DFT results

compound	space group	theory	remark	electronic contribution to the thermal conductivity at 300 K (Wiedemann–Franz law) [W/m·K]	Pugh's ratio B/G	longitudinal elastic wave velocity (vl) [km/s]	transverse speed of sound [km/s]	average sound velocity [km/s]	ΘD [K]	κph,min [W/m·K]
zirconium copper germanide ZrCuGe	P4/nmm	r2SCAN	metallic, and in good metals electrons carry most of the heat	51	1.73	5.75	3.29	3.65	429	1.1
titanium vanadium carbide TiV₂C₃	C2/m	r2SCAN	metallic, and in good metals electrons carry most of the heat	19	1.38	10.4	6.29	6.95	984	2.9
titanium vanadium zinc carbide TiV₃Zn₂C₂	P3m1	r2SCAN	metallic, and in good metals electrons carry most of the heat	8.6	1.56	7.05	4.14	4.59	593	1.6
YCuIn2	I4/mmm	r2SCAN	metallic, and in good metals electrons carry most of the heat	46	1.63	4.19	2.43	2.70	289	0.65
zirconium copper germanide Zr₃Cu₄Ge₂	P6̄2m	r2SCAN	metallic, and in good metals electrons carry most of the heat	9.5	1.84	5.65	3.17	3.53	418	1.1
ordered Ba₀.₅Sr₀.₅Au	P4/mmm	r2SCAN	metallic, and in good metals electrons carry most of the heat	33	2.36	2.69	1.40	1.56	150	0.32
ThCr2Si2-type SrCo₂Si₂	-	r2SCAN	metallic, and in good metals electrons carry most of the heat	48	1.22	5.72	3.58	3.94	461	1.1
ZrIn intermetallic	P4/mmm	r2SCAN	metallic, and in good metals electrons carry most of the heat	49	1.83	4.73	2.66	2.95	314	0.71
Mg₄Ag₂Au intermetallic	R3̄m	r2SCAN	metallic, and in good metals electrons carry most of the heat	110	1.91	4.09	2.27	2.53	279	0.66
CaBe2Ge2-type NdIr₂Si₂	-	r2SCAN	metallic, and in good metals electrons carry most of the heat	18	2.54	5.00	2.54	2.85	329	0.84
calcium silver zinc silicide CaAgZnSi₂	I4̄m2	r2SCAN	metallic, and in good metals electrons carry most of the heat	74	1.62	5.54	3.22	3.58	403	0.96
Ti₄SiC₂As	P6̄m2	r2SCAN	metallic, and in good metals electrons carry most of the heat	26	1.51	8.08	4.79	5.30	670	1.8
Li₃In₂ intermetallic	R3̄m	r2SCAN	metallic, and in good metals electrons carry most of the heat	62	1.32	3.95	2.42	2.67	298	0.69
Ir2ZnAl	Fm-3m	r2SCAN	metallic, and in good metals electrons carry most of the heat	280	1.97	5.28	2.91	3.24	406	1.1
ScZr₃Sn₂ intermetallic	P4̄m2	r2SCAN	metallic, and in good metals electrons carry most of the heat	10	2.26	4.85	2.56	2.86	299	0.68
TiRh4Al5	P4/mmm	r2SCAN	metallic, and in good metals electrons carry most of the heat	45	1.75	6.65	3.79	4.21	523	1.4